First-principles data

[r2SCAN] CFO3Rb3 (R-3c): calculated bandgap energy = 4.2 eV
[r2SCAN+rVV10] Au3CsK2Sb2 (R-3m), (0001)-oriented surface: ionization potential = 2.9 eV
[r2SCAN] ZnGaAlS4 (I-4): modulus of rigidity = 31 GPa, Young's modulus = 78 GPa
[r2SCAN+U] AsCaFeO5 (P2_12_12_1): bulk modulus B = 79 GPa